First-principles data

DFT (PBEsol) run on rhombohedral NaSr₂CsCl₆ (R3, No. 146) finished: static k value = 7
PBEsol+D3(BJ) run on CdZn3Se3Te (R3m) finished: formation energy = -0.5 eV per atom